r2SCAN on r2SCAN+rVV10 geometries predicts that a surface Ir atom (bonded to 9 Ir, and to O of the adsorbate; 1.2 Å below the adsorbate-free surface's top heavy atom) beside intact adsorbed acetone on Ir(111)-(2×2)-O (θ = 1/4, fcc sites) (adsorption density 0.98 nm⁻²) has a Bader charge of Ir (ground state) of 0.16 e and a Bader charge of Ir (with the core hole, counting its charge) of 0.00 e.